Calculated properties

Calculations on CaCu₃Ge₄O₁₂ [Im-3] with GAM yield a cell volume per atom of 10.0 Å3/atom. Calculations on FeCo₃Ni₃ [P6₃/m] with DFT (r2SCAN) yield a cell volume per atom of 10.7 Å3/atom. With PET-MAD-S 1.6 (machine-learned potential), we obtain for K₂CdGeSe₄ [I-42m] a cell volume per atom of 27.7 Å3/atom. With DFT (r2SCAN), we obtain for Mg₄La₂PtPd [Amm2] a cell volume per atom of 23.6 Å3/atom. Calculations on Fe₁₀GaSn₅ [Immm] with SevenNet-l3i5 (machine-learned potential) (remark: doubtful: it relaxed to a cell whose proportions differ from the given one's by over 8%) yield a cell volume per atom of 14.7 Å3/atom. Calculations on Ba₅Ag [P4/mmm] with DFT (r2SCAN) yield a cell volume per atom of 54.7 Å3/atom. With SevenNet-l3i5 (machine-learned potential), we obtain for AgInGeO₄ [I-4] a cell volume per atom of 17.1 Å3/atom. With DFT (r2SCAN), we obtain for CsTlK₂S₂ [Pmn2₁] a cell volume per atom of 32.7 Å3/atom. Calculations on CoRh₂S₄ [Fd-3m] with SevenNet-0 (machine-learned potential) yield a cell volume per atom of 16.3 Å3/atom. With DFT (PBEsol), we obtain for Ni2CoIn2 [P-3m1] a cell volume per atom of 15.3 Å3/atom. With SevenNet-0 (machine-learned potential), we obtain for Mg₂Sc₂Ir₄B [I4/mmm] a cell volume per atom of 15.1 Å3/atom. Calculations on Ga5P2AsSb2 [Imm2] with DFT (r2SCAN) yield a cell volume per atom of 24.0 Å3/atom.